Simulation summary

am-InGaZnO4, O atom (bonded to 2 In and 1 Ga; 2.67 Å from the defect) at an O vacancy (charge +2; the missing O was bonded to 1 In and 3 Zn; nearest metals Zn at 2.2 Å, In at 2.2 Å, Zn at 2.4 Å, Zn at 2.5 Å and Zn at 3.3 Å) by HSE06 on r²SCAN geometries (remark: such values missed their lab check; a learned potential made the glass) => oxygen-17 quadrupolar coupling C_Q 5.94 MHz